monoclinic TiTaRe<sub>2</sub>Mo<sub>2</sub> (Pm), (2+2) SL by PBEsol → density of states N(E) averaged over approximately E<sub>F</sub> ± 0.4 eV 1.058 states/eV per atom